Computed values

Crystal & Space group & Case & Functional & Remark & Result \\
\hline
C4 Zr5 (0001) surface & R3̄m, No. 166 & - & r²SCAN & - & ΔE_F* (r2SCAN) -2.938 eV \\
TaSe5 & Cmcm & - & r²SCAN+rVV10 & - & mass density 6.42 g/cm3; energy relative to the most stable decomposition products 74 meV/atom; cohesive energy 4.08 eV per atom; N(EF) 0.24 per eV per atom \\
ordered Mg₀.₁₂₅Zn₀.₈₇₅Se & F4̄3m, No. 216 & - & r²SCAN & - & magnetic moment 0.00 μB/atom \\
LiCuIn2Se4 & I-4 & - & derived from HSE06, and from the study of doping limits (r²SCAN+rVV10, against HSE06's band edges) & - & Fermi energy range ΔEF between the two doping limits 1.17 eV \\
Cd3 Cu8 Rh1 Se8 Sn4 Te8 & Imm2, No. 44 & - & r²SCAN+rVV10 & - & mean atomic volume 26.3 Å³/atom \\
Hf2Ti3Ga4 & P21/c & (120) surface & r²SCAN & - & E_surf 2.09 J m⁻² \\
Ge2 Ni1 (311) surface & Cmce, No. 64 & NM calculation & RPBE & - & work function Φ 4.41 eV \\
Al8 Ce1 Cu4 & I4/mmm, No. 139 & - & r²SCAN+rVV10 & - & bulk modulus K 112 GPa \\
Cu1 Pr1 Se3 Sr1 & Pnma, No. 62 & - & HSE06 & 4f levels left out & calculated energy gap 1.80 eV \\
Sr7PbTi12O32 & Cm & - & HSE06 & - & magnetic moment 0.00 μB/atom \\
Ge1 P1 Pt5 (001) surface & P4/mmm, No. 123 & - & r²SCAN & - & E_surf 0.75 J m⁻² \\
TiV2N & P4/nmm & (110) surface & r²SCAN & - & ΔE_ads of undissociated NH₃ at the r²SCAN level -1.03 eV \\
In2SnO5 & Pnma & - & the study of doping limits (r²SCAN, against HSE06's band edges) & - & p-type pinning level E_pin − E_VBM 2.16 eV; n-type Fermi-level pinning position below the conduction band edge -1.07 eV \\
Mn1 Si2 Y2 (001) surface & C2/m, No. 12 & - & r²SCAN & - & work function Φ 3.24 eV \\
YCoGa & Pnma & - & r²SCAN & - & E_surf for the lowest-energy termination of the most easily formed face 1.05 J m⁻²; work function Φ for the most stable facet and termination 3.11 eV \\
Ba1 S3 (101) surface & P4̄2₁m, No. 113 & - & HSE06, as a correction to r²SCAN & about 1.3 eV more on a face of like energy & depth of the HSE06 conduction band minimum below the vacuum level 2.57 eV; HSE06 ionization potential of the most stable surface 5.06 eV \\
Cu2 Ge2 Pr1 & I4/mmm, No. 139 & - & r²SCAN & - & mean formation energy of a set of vacancies 1.53 eV \\
Si2 Zr3 & P4/mbm, No. 127 & - & r²SCAN & - & ΔE_H* (r2SCAN) -1.29 eV \\
Ga1 Pd2 Y1 & Pnma, No. 62 & - & r²SCAN & - & elongation of the equilibrium crystal shape 1.04; flatness of the Wulff polyhedron 1.05; area fraction of the dominant facet family in the Wulff shape 22 %; area-weighted mean surface energy from the Wulff construction 1.346 J m⁻²; energy of formation of a 5 nm nanocrystal -0.731 eV per atom; equilibrium crystal shape (ECS) sphericity Ψ 0.97 \\
Ag1 Hf8 Mg15 O32 & Cm, No. 8 & - & r²SCAN & - & bulk modulus K 140 GPa \\
H4 Sn1 (111̄) surface & C2/c, No. 15 & - & r²SCAN+rVV10 & - & E_surf 0.09 J m⁻² \\
Ge5 Ni6 Y3 & Immm, No. 71 & neutral missing Ni atom, in the nickel-rich limit & r²SCAN & - & E_form 0.92 eV \\
Hf5 N6 Ti1 & C2/m, No. 12 & - & r²SCAN & - & mean atomic volume 11.3 Å³/atom \\
Cr4 In1 Se8 & F4̄3m, No. 216 & - & r²SCAN & - & mass density 5.32 g/cm3; energy relative to the most stable decomposition products 0 meV/atom; cohesive energy 3.59 eV per atom; N(EF) 0.61 per eV per atom \\